At the rVV10 level, CaPt$_2$GaSn(101) [#129] (d$_{slab}$ = 7.9 Å) shows a work function φ of 3.58 eV.
At the DFT-r2SCAN level, Zr$_5$TiN$_6$ [#12] shows a lattice parameter along the a axis of 5.556 Å, a b of 9.629 Å and a unit-cell parameter c of 5.553 Å.
At the PET-MAD-S 1.6 (machine-learned potential) level, SnSi8C [R3m] shows a volume per atom of 19.4 Å3/atom.
According to DFT-r2SCAN, Ca$_2$Hf$_2$Ge$_2$O$_9$Cl [#1] (closely spaced dopants) (remark: doubtful: the cells may differ in a second way, such as a distortion that only some of them made, so their differences needn't come from the stated change) has a pair association energy (negative favors association) of -3.299 eV.
According to DFT-r2SCAN, a neutral rhodium monovacancy in Ir$_2$Rh [#123] (periodic cell with 54 atoms) has a mean outward displacement of first-shell atoms from the defect site of -0.041 Å and a greatest distance moved by any host atom of 0.050 Å.
According to r2SCAN+rVV10, cadmium-site zinc in Cd$_2$MnSbO$_6$ [#12] (1/8 substitution) (remark: not the ground state) has a total spin moment m$_s$ of the cell of 16 Bohr magnetons and a max. atomic spin moment m$_s$ of 3.452 Bohr magnetons.
At the HSE06+D3(BJ) level, a neutral platinum monovacancy in Hf$_2$PtS$_6$ [#164] (vs. pure elements, 36 atoms/cell) (remark: doubtful: it includes the strain energy of another functional's geometry) shows a formation energy of 4.27 eV.
At the DFT-PBEsol level, RhAg5Au3 [Imm2] shows a formation energy from the elements of 0.03 eV atom⁻¹.